Relaxed structures from a DFT study of Ge on Ga's site at the As core of the 90° Shockley partial in GaAs (F-43m)

They can include metastable forms and reference structures, such as a clean host or a free molecule. Learned potentials proposed many of the starting structures, and made any amorphous part.

The defect in the dipole's cell (As288Ga287Ge, net moment 1 μB), relaxed in r2SCAN:
576
Lattice="19.6274 -19.6999 0.0151 21.968 19.6999 -0.0305 0 0 16.0337" pbc="T T T"
As 20.434 -16.826 0.022
Ga 22.726 -15.998 0.018
As 15.679 -13.53 0.02
As 22.622 -13.543 0.012
Ga 18.002 -12.709 0.019
As 10.982 -10.261 0.03
As 17.968 -10.249 0.013
Ga 13.313 -9.418 0.005
Ga 20.288 -9.434 0.008
As 20.32 -6.975 0.005
Ga 22.637 -6.153 -0.002
Ga 29.481 -6.228 0.007
Ga 8.595 -6.117 0.023
Ga 15.701 -6.14 0.003
As 36.202 -3.762 0.001
As 8.504 -3.661 0.024
Ga 3.811 -2.866 0.023
Ga 18.187 -2.867 -0.002
As 18.531 -0.423 -0.004
As 38.186 -0.434 -0.011
Ga 1.109 0.415 0.035
As 35.443 2.825 0.011
As 21.14 2.873 -0.01
Ga 23.47 3.708 -0.014
Ga 37.75 3.714 -0.001
Ga 16.641 3.753 -0.004
As 30.601 6.1 0.028
As 16.709 6.189 0
As 23.58 6.163 -0.007
Ga 32.941 6.947 0.011
Ga 19.001 6.996 -0.007
Ga 25.91 6.975 -0.002
As 19.019 9.444 -0.002
As 25.946 9.437 -0.002
Ga 14.425 10.21 0.018
Ga 21.317 10.267 -0.008
Ga 28.271 10.26 0.011
As 21.278 12.722 -0.008
As 28.246 12.724 -0.001
Ga 16.67 13.491 -0.005
Ga 23.581 13.544 -0.008
As 23.473 15.999 -0.013
Ga 18.832 16.805 -0.009
As 3.45 -0.416 0.089
Ga 7.911 0.397 0.065
Ga 30.588 3.614 0.07
As 14.394 12.65 0.056
Ga 31.804 -3.036 0.161
Ga 13.887 0.619 0.268
As 32.274 -0.667 0.564
Ga 11.644 0.61 1.306
As 34.58 -0.528 1.841
Ga 12.177 -6.051 1.948
As 12.24 -3.569 1.856
As 28.743 -0.48 1.939
Ga 24.324 0.425 1.922
As 10.971 2.932 1.897
Ga 8.705 7.01 1.944
As 16.986 -16.814 2.021
Ga 19.294 -15.984 2.027
As 19.172 -13.533 2.02
As 26.047 -13.507 1.99
Ga 14.47 -12.749 2.026
Ga 21.478 -12.716 2.015
As 14.465 -10.266 2.017
As 21.437 -10.261 2.009
As 28.305 -10.259 1.984
Ga 30.614 -9.507 1.995
Ga 9.816 -9.391 2.034
Ga 16.8 -9.434 2.019
Ga 23.739 -9.436 2.006
As 30.601 -7.081 1.997
As 16.838 -6.966 2.021
As 23.761 -6.984 2.002
As 9.828 -6.899 2.022
Ga 19.174 -6.152 2.011
Ga 26.065 -6.179 1.994
As 5.025 -3.67 2.034
As 19.302 -3.692 2.013
As 26.15 -3.723 1.99
Ga 21.638 -2.857 1.995
Ga 28.452 -2.938 1.996
Ga 35.076 -2.94 2.006
Ga 14.683 -2.808 1.979
As 21.968 -0.409 1.977
Ga 17.497 0.413 2.026
Ga 39.282 0.437 1.983
As 4.241 2.871 2.007
As 17.715 2.871 1.999
As 24.635 2.872 1.979
Ga 34.157 3.541 2.015
Ga 20.017 3.702 1.997
Ga 27.008 3.667 1.987
Ga 6.495 3.752 1.965
Ga 13.213 3.821 1.967
As 27.087 6.137 1.995
As 34.105 6.053 2.012
As 13.27 6.24 1.997
As 20.125 6.158 1.997
Ga 29.435 6.943 2.036
Ga 15.573 6.988 2.004
Ga 22.433 6.989 1.997
As 15.578 9.425 2.017
As 22.47 9.447 1.999
As 29.462 9.43 2.015
Ga 17.866 10.248 2.002
Ga 24.784 10.272 2.001
As 17.826 12.698 2
As 24.76 12.733 1.999
Ga 20.113 13.527 1.998
Ga 27.078 13.569 2.006
As 20.004 15.981 1.987
Ga 22.285 16.816 1.989
As 21.965 19.274 2.003
Ga 32.881 -6.28 2.097
Ga 7.346 -2.793 2.07
As 15.209 -0.399 2.058
Ga 4.653 0.423 2.074
As 31.708 2.746 2.117
As 32.841 -3.85 2.191
As 7.035 -0.34 2.209
Ga 31.007 0.366 2.365
As 11.755 -0.361 3.635
Ga 11.191 -2.75 3.916
Ga 27.629 0.402 3.901
Ge 35.813 0.386 3.87
Ga 9.86 3.801 3.926
As 9.848 6.233 3.941
As 20.443 -16.821 4.032
Ga 22.737 -15.994 4.03
As 15.681 -13.543 4.027
As 22.621 -13.544 4.02
Ga 18.006 -12.717 4.023
Ga 24.913 -12.722 4.009
As 10.981 -10.265 4.032
As 17.971 -10.259 4.018
As 24.865 -10.276 4.007
Ga 27.16 -9.479 3.993
Ga 13.303 -9.388 4.011
Ga 20.29 -9.44 4.014
As 20.323 -6.983 4.01
As 27.154 -7.045 3.998
As 13.322 -6.899 3.988
Ga 29.463 -6.333 3.999
Ga 22.636 -6.154 4.004
Ga 15.678 -6.109 4.023
Ga 8.673 -6.002 4.032
As 29.455 -3.918 3.983
As 22.751 -3.699 3.998
As 36.231 -3.744 4.003
As 15.775 -3.642 4.03
As 8.7 -3.495 4.037
Ga 3.787 -2.878 4.027
Ga 25.064 -2.877 3.991
Ga 18.157 -2.848 4.014
As 3.451 -0.422 4.028
As 25.332 -0.423 3.97
As 38.212 -0.421 4.01
Ga 1.137 0.426 4.011
Ga 14.054 0.397 4.046
Ga 20.866 0.423 4.014
As 28.145 2.825 4.014
As 14.285 2.871 3.954
As 21.152 2.874 3.997
As 35.45 2.852 4.031
As 7.576 2.997 3.994
Ga 16.579 3.686 3.997
Ga 23.484 3.704 3.988
Ga 37.791 3.702 4
As 16.68 6.141 4.006
As 23.594 6.166 3.995
Ga 32.939 6.941 4.012
Ga 12.138 7.019 3.999
Ga 18.978 6.966 4
Ga 25.924 6.988 3.996
As 12.129 9.447 4.003
As 19.008 9.42 4.001
As 25.968 9.458 4
Ga 14.436 10.205 4.027
Ga 21.306 10.252 4.003
Ga 28.299 10.301 4.01
As 21.27 12.708 4.002
As 28.305 12.785 4.004
Ga 16.683 13.498 4.007
Ga 23.572 13.532 4.001
As 23.457 15.987 3.996
Ga 18.863 16.801 3.998
As 18.519 -0.405 4.07
Ga 30.569 3.602 4.106
As 30.595 6.091 4.065
As 14.418 12.637 4.059
Ga 31.669 -3.044 4.201
Ga 8.073 0.608 4.294
As 31.165 -0.638 4.706
Ga 10.311 0.599 5.332
As 28.867 -0.62 5.741
As 34.821 -0.455 5.927
As 10.942 2.923 5.907
As 16.982 -16.813 6.05
Ga 19.293 -15.986 6.041
As 19.169 -13.534 6.032
As 26.047 -13.503 6.027
Ga 14.512 -12.701 6.03
Ga 21.477 -12.719 6.026
As 21.433 -10.264 6.021
As 28.31 -10.257 5.997
As 14.484 -10.234 6.012
Ga 30.611 -9.479 6.022
Ga 9.816 -9.394 6.034
Ga 16.816 -9.423 6.02
Ga 23.735 -9.441 6.009
As 16.851 -6.964 6.012
As 23.754 -6.992 6.009
As 30.606 -7.047 6.026
As 9.827 -6.903 6.034
Ga 19.184 -6.151 6.013
Ga 26.059 -6.201 6.003
Ga 12.173 -6.052 6.012
As 26.127 -3.754 6
As 5 -3.7 6.023
As 19.31 -3.696 6.006
As 12.227 -3.565 6.009
Ga 28.427 -3.021 5.967
Ga 21.644 -2.863 6.004
Ga 35.094 -2.941 5.999
Ga 7.307 -2.812 6.021
As 21.975 -0.415 6.012
Ga 24.289 0.44 5.989
Ga 39.331 0.445 6.019
As 4.237 2.878 6.023
As 17.694 2.867 6.006
As 24.617 2.884 6
Ga 13.233 3.714 5.968
Ga 20.01 3.691 5.998
Ga 26.974 3.701 5.99
Ga 6.502 3.756 6.024
As 13.257 6.164 5.986
As 20.12 6.151 6.003
As 27.074 6.161 6.008
As 34.158 6.151 6.016
Ga 8.711 7.003 5.962
Ga 15.553 6.963 6.01
Ga 22.432 6.978 5.999
Ga 29.419 6.97 6.041
As 15.572 9.406 6.028
As 22.466 9.436 6.004
As 29.455 9.448 6.022
Ga 17.864 10.23 6.005
Ga 24.782 10.257 6.005
As 17.834 12.679 6.002
As 24.75 12.716 6.003
Ga 20.118 13.525 6.008
Ga 27.066 13.546 6.002
As 20.014 15.983 6.007
Ga 22.298 16.822 6.005
As 22.028 19.286 6.003
Ga 32.902 -6.279 6.076
As 32.873 -3.842 6.14
Ga 14.638 -2.78 6.057
As 6.755 -0.402 6.102
Ga 4.476 0.415 6.066
Ga 17.322 0.421 6.068
As 31.906 2.829 6.133
Ga 34.234 3.688 6.067
As 14.929 -0.33 6.196
Ga 32.553 0.451 6.397
As 10.199 -0.389 7.641
Ga 10.814 -2.776 7.918
As 25.495 -0.419 7.923
Ga 27.886 0.418 7.869
Ga 35.95 0.404 7.916
Ga 9.875 3.77 7.927
As 20.443 -16.823 8.048
Ga 22.733 -15.994 8.04
As 15.684 -13.523 8.04
As 22.628 -13.537 8.031
Ga 18.007 -12.705 8.038
Ga 24.91 -12.678 8.019
As 10.98 -10.253 8.042
As 17.97 -10.246 8.03
As 24.879 -10.235 8.015
Ga 13.313 -9.415 8.02
Ga 20.291 -9.432 8.025
Ga 27.183 -9.437 8.001
As 20.322 -6.973 8.022
As 27.2 -6.989 8.008
As 13.352 -6.943 7.995
Ga 22.639 -6.151 8.015
Ga 29.504 -6.201 8.023
Ga 8.595 -6.116 8.039
Ga 15.701 -6.139 8.019
As 36.227 -3.784 8
As 8.503 -3.66 8.041
As 15.827 -3.683 8.012
As 22.759 -3.691 8.01
As 29.561 -3.743 8.01
Ga 3.815 -2.868 8.043
Ga 18.185 -2.866 8.015
Ga 25.078 -2.862 7.997
As 18.528 -0.422 8.014
As 38.24 -0.435 8.004
Ga 20.846 0.425 7.996
As 35.455 2.834 8.042
As 7.631 2.878 8.005
As 21.138 2.875 8.007
As 28.182 2.857 7.97
As 14.359 3.001 8.005
Ga 23.469 3.71 8.003
Ga 37.766 3.723 8.028
Ga 16.64 3.753 8.011
As 30.6 6.106 8.041
As 9.842 6.205 7.96
As 16.709 6.189 8.015
As 23.579 6.165 8.01
Ga 12.139 6.98 7.988
Ga 19.001 6.997 8.009
Ga 25.909 6.977 8.015
Ga 32.938 6.957 8.022
As 12.133 9.411 7.996
As 19.019 9.445 8.014
As 25.945 9.438 8.015
Ga 14.428 10.208 8.032
Ga 21.318 10.264 8.011
Ga 28.271 10.261 8.027
As 21.281 12.719 8.013
As 28.245 12.725 8.015
Ga 16.685 13.471 8.002
Ga 23.584 13.542 8.011
As 23.477 15.997 8.011
Ga 18.853 16.798 8.01
As 3.47 -0.416 8.114
Ga 1.138 0.42 8.075
Ga 7.91 0.398 8.083
Ga 30.583 3.621 8.09
As 14.402 12.648 8.07
Ga 31.872 -3.015 8.201
Ga 13.887 0.619 8.285
As 32.439 -0.624 8.686
Ga 11.644 0.609 9.322
As 34.715 -0.609 9.768
As 12.239 -3.568 9.873
As 28.773 -0.474 9.933
Ga 24.322 0.428 9.938
As 10.971 2.931 9.913
As 16.987 -16.813 10.05
Ga 19.293 -15.982 10.049
As 19.173 -13.531 10.039
As 26.048 -13.507 10.008
Ga 14.471 -12.74 10.044
Ga 21.48 -12.713 10.032
As 14.465 -10.259 10.033
As 21.44 -10.259 10.026
As 28.305 -10.259 10.001
Ga 30.614 -9.51 10.01
Ga 16.801 -9.431 10.036
Ga 23.741 -9.433 10.022
As 30.603 -7.083 10.013
As 16.838 -6.963 10.038
As 23.766 -6.981 10.017
As 9.828 -6.898 10.038
Ga 19.174 -6.151 10.028
Ga 26.071 -6.174 10.009
Ga 12.177 -6.05 9.964
As 19.301 -3.69 10.03
As 26.161 -3.717 10.001
Ga 35.101 -3.029 10.021
Ga 21.637 -2.856 10.01
Ga 28.465 -2.933 10.009
Ga 14.682 -2.808 9.996
As 21.967 -0.408 9.994
Ga 17.496 0.414 10.045
Ga 39.278 0.434 10.027
As 4.244 2.871 10.029
As 17.715 2.872 10.016
As 24.634 2.875 9.995
Ga 34.151 3.576 10.039
Ga 20.016 3.704 10.015
Ga 27.006 3.669 10.004
Ga 6.497 3.753 9.984
Ga 13.213 3.82 9.983
As 27.087 6.139 10.012
As 34.101 6.075 10.019
As 13.27 6.239 10.013
As 20.124 6.16 10.015
Ga 8.705 7.009 9.961
Ga 15.574 6.986 10.02
Ga 22.433 6.989 10.016
As 15.579 9.422 10.033
As 22.469 9.447 10.018
As 29.461 9.433 10.03
Ga 17.867 10.247 10.02
Ga 24.785 10.271 10.019
As 17.826 12.696 10.022
As 24.76 12.732 10.019
Ga 20.113 13.524 10.018
Ga 27.079 13.567 10.025
As 20.003 15.978 10.015
Ga 22.284 16.817 10.011
As 21.964 19.274 10.023
Ga 9.816 -9.389 10.051
Ga 32.887 -6.304 10.116
As 5.026 -3.672 10.055
Ga 7.347 -2.794 10.089
As 15.208 -0.398 10.076
Ga 4.659 0.423 10.102
As 31.704 2.772 10.137
Ga 29.434 6.947 10.052
As 32.851 -3.873 10.226
As 7.039 -0.341 10.231
Ga 31.022 0.393 10.406
As 11.754 -0.361 11.652
Ga 11.191 -2.75 11.934
Ga 27.643 0.4 11.902
Ga 35.692 0.413 11.937
Ga 9.861 3.799 11.943
Ga 22.735 -15.995 12.048
As 15.676 -13.541 12.043
As 22.62 -13.545 12.037
Ga 18 -12.717 12.04
Ga 24.911 -12.724 12.027
As 10.981 -10.261 12.048
As 17.97 -10.258 12.035
As 24.863 -10.277 12.023
Ga 27.158 -9.481 12.01
Ga 13.303 -9.385 12.029
Ga 20.289 -9.44 12.03
As 20.324 -6.983 12.025
As 27.152 -7.048 12.013
As 13.322 -6.897 12.005
Ga 29.461 -6.339 12.016
Ga 22.636 -6.154 12.018
Ga 15.679 -6.107 12.04
As 29.452 -3.925 11.996
As 22.752 -3.698 12.011
As 15.775 -3.641 12.047
Ga 3.784 -2.878 12.047
Ga 25.065 -2.876 12
Ga 18.157 -2.847 12.031
As 3.442 -0.423 12.049
As 25.342 -0.422 11.977
As 38.074 -0.429 11.963
Ga 1.123 0.42 12.037
Ga 20.867 0.423 12.032
As 28.146 2.826 12.029
As 14.285 2.871 11.972
As 21.152 2.875 12.014
As 35.415 2.857 12.025
As 7.578 2.996 12.012
Ga 16.579 3.686 12.014
Ga 23.485 3.704 12.005
Ga 37.752 3.702 12.012
As 16.679 6.142 12.023
As 9.847 6.231 11.957
As 23.594 6.166 12.013
Ga 32.938 6.946 12.031
Ga 12.137 7.015 12.015
Ga 18.977 6.968 12.019
Ga 25.925 6.987 12.015
As 12.127 9.442 12.019
As 19.005 9.422 12.022
As 25.969 9.457 12.018
Ga 14.436 10.194 12.045
Ga 21.304 10.253 12.022
Ga 28.3 10.3 12.029
As 21.267 12.709 12.023
As 28.306 12.784 12.022
Ga 16.679 13.491 12.034
Ga 23.569 13.533 12.02
As 23.453 15.987 12.017
Ga 18.842 16.817 12.01
As 20.442 -16.824 12.051
Ga 8.674 -6.004 12.051
As 36.222 -3.758 12.052
As 8.701 -3.497 12.056
As 18.519 -0.404 12.088
Ga 14.053 0.397 12.063
Ga 30.564 3.615 12.132
As 30.593 6.1 12.082
As 14.417 12.622 12.081
Ga 31.664 -3.052 12.226
Ga 8.075 0.607 12.315
As 31.144 -0.645 12.702
Ga 10.313 0.599 13.352
As 28.856 -0.631 13.753
As 10.943 2.923 13.925
As 19.16 -13.541 14.047
As 26.044 -13.507 14.044
Ga 14.506 -12.701 14.045
Ga 21.469 -12.724 14.042
As 21.428 -10.269 14.037
As 28.305 -10.264 14.014
As 14.483 -10.234 14.029
Ga 30.606 -9.488 14.039
Ga 16.815 -9.423 14.037
Ga 23.73 -9.446 14.025
As 30.595 -7.06 14.044
As 16.852 -6.964 14.029
As 23.748 -6.996 14.025
Ga 19.185 -6.151 14.029
Ga 26.052 -6.206 14.018
Ga 12.174 -6.053 14.03
As 26.114 -3.759 14.012
As 5 -3.701 14.04
As 19.312 -3.696 14.022
As 12.228 -3.565 14.026
Ga 28.413 -3.034 13.979
Ga 21.647 -2.863 14.019
Ga 35.056 -2.927 14.039
Ga 7.307 -2.813 14.038
As 34.754 -0.465 13.983
As 21.981 -0.416 14.026
Ga 24.299 0.437 14.002
Ga 39.231 0.42 13.988
As 4.237 2.875 14.039
As 17.694 2.867 14.024
As 24.619 2.882 14.017
Ga 13.233 3.714 13.986
Ga 20.011 3.69 14.015
Ga 26.976 3.697 14.009
Ga 6.502 3.753 14.04
As 13.257 6.164 14.004
As 20.12 6.151 14.021
As 27.077 6.158 14.026
As 34.153 6.151 14.034
Ga 8.709 6.998 13.978
Ga 15.553 6.962 14.029
Ga 22.432 6.977 14.017
As 15.571 9.405 14.048
As 22.466 9.436 14.022
As 29.456 9.448 14.041
Ga 17.861 10.233 14.027
Ga 24.782 10.257 14.022
As 17.827 12.683 14.032
As 24.75 12.716 14.02
Ga 20.108 13.533 14.024
Ga 27.066 13.545 14.019
As 19.997 15.991 14.02
Ga 22.281 16.827 14.019
As 21.963 19.286 14.006
As 16.958 -16.822 14.051
Ga 19.272 -15.996 14.051
Ga 9.818 -9.397 14.054
As 9.828 -6.905 14.053
Ga 32.89 -6.294 14.092
Ga 14.639 -2.78 14.074
As 6.753 -0.403 14.12
Ga 4.473 0.413 14.083
Ga 17.322 0.422 14.085
As 31.897 2.829 14.142
Ga 34.227 3.688 14.061
Ga 29.42 6.971 14.063
As 32.851 -3.866 14.161
As 14.929 -0.33 14.214
Ga 32.486 0.436 14.41
As 10.2 -0.389 15.659
Ga 10.815 -2.776 15.935
As 25.497 -0.423 15.94
Ga 27.891 0.411 15.892
Ga 9.875 3.77 15.944
Ga 24.904 -12.685 16.035
As 24.87 -10.244 16.032
Ga 27.173 -9.45 16.018
As 27.181 -7.007 16.025
As 13.353 -6.945 16.013
As 29.512 -3.783 16.025
As 15.829 -3.684 16.029
As 22.757 -3.693 16.027
Ga 25.076 -2.865 16.015
Ga 20.851 0.423 16.011
Ga 35.87 0.376 15.99
As 7.632 2.878 16.021
As 28.185 2.851 15.989
As 14.36 3.001 16.023
As 9.841 6.204 15.977
Ga 12.138 6.98 16.005
As 12.131 9.411 16.014
